Calculated properties

monoclinic LuAl31Sb16P16 [C2] / HSEsol / net magnetization: 0.00 μB/atom
bcc Fe [Im-3m] / r²SCAN / net magnetization: 2.65 μB/atom; vs lab value: saturation moment per atom = 2.2 μB (bulk)